Ba2Mg2Ga in P-1, Cd substituting for Ga, 1 in 6 | r2SCAN | near-Fermi-level density of states (DOS, window half-width ≈ 0.4 eV): 0.660 states/eV per atom
AlCoU in P-62m, hexagonal, mercury-for-aluminum substitution, 1 of 9 replaced | r2SCAN (remark: doubtful) | near-Fermi-level density of states (DOS, window half-width ≈ 0.4 eV): 1.019 states/eV per atom | spin polarisation of the electronic states near the Fermi level: 37.22 % | M_tot per cell: 15.24 μB | largest on-site spin moment: 1.871 μB
Hg3Tl2Se4 in C2/c, monoclinic, neutral vacant thallium site, 36-site supercell, all Δμ = 0 relative to the elemental phases | optB88-vdW (remark: doubtful: it includes the strain energy of another functional's geometry) | energy of formation: 1.85 eV
In2GaAlSb4 in P-4m2, Tl substituting for In (site 2 of 3), 1 in 8 | PBEsol+D3(BJ) (remark: doubtful: it includes the strain energy of another functional's geometry) | substitution energy: 0.53 eV
SnHf2S5Se in P3m1, trigonal, phosphorus-for-selenium substitution, 1 of 4 replaced | vdW-DF2 (remark: doubtful: it includes the strain energy of another functional's geometry) | substitution energy: 2.03 eV
CdPb5S6 in P-3m1, trigonal | MS-PBEl (remark: doubtful: it includes the strain energy of another functional's geometry) | formation energy from the elements: -0.44 eV atom⁻¹
WRb2ClBr5 in I4mm, tetragonal, selenium-for-bromine substitution (site 1 of 2), 1 of 20 replaced | r2SCAN | unit-cell edge length a: 7.457 Å | c lattice constant: 10.26 Å | average distance from the dopant atom to the nearest neighboring atom: 2.270 Å | relative variation of the volume per atom: 0.184 %
W3MoMg4N8 in Imm2, orthorhombic | GW (G0W0 from r2SCAN) | calculated VBM–CBM gap: 1.35 eV
CuPtMg4 in I422, tetragonal, (100) surface plane, 12.8 Å thick film | HSE06 | work function: 3.39 eV
AlGa2PAs2 in C2, monoclinic, lead-for-gallium substitution (next to 3 As and 1 P), 1 of 12 replaced | LDA (remark: doubtful: it includes the strain energy of another functional's geometry) | substitution energy: 1.94 eV
LaRh3In4 in Im-3m | RPA@r2SCAN (remark: doubtful: the cell and its end members may not have kept one structure) | mixing energy relative to RhIn and LaIn in the Pm-3m structure: 543.1 meV/atom
Ag4TeSe5 in I4/m, tetragonal, (110) surface plane, 6.2 Å thick film | r2SCAN+SOC (remark: doubtful: it includes the strain energy of another functional's geometry) | surface energy per unit area: 0.45 J/m²
Pd14FeTa in P4/mmm, tetragonal, platinum-for-palladium substitution (site 4 of 5), 1 of 28 replaced | r2SCAN | substitution energy: -0.26 eV
Mn3FeNi2 in P4/mmm | MEAM (force field) | stiffness matrix element C11: 117.8 GPa | stiffness matrix element C12: 194.8 GPa | stiffness matrix element C13: 140.8 GPa | stiffness matrix element C33: 193.4 GPa | stiffness matrix element C44: 94.71 GPa
Sc5S2 in C2/c, (001) surface, 12.4 Å film | r2SCAN | mean nearest-neighbour distance: 2.585 Å | height difference between the highest and lowest nuclei in the film: 11.25 Å | minimum interatomic distance: 2.534 Å
Ag2Pd6Pt in C2/m, monoclinic, (100) surface plane, 16.6 Å thick film | r2SCAN | surface energy per unit area: 1.53 J/m²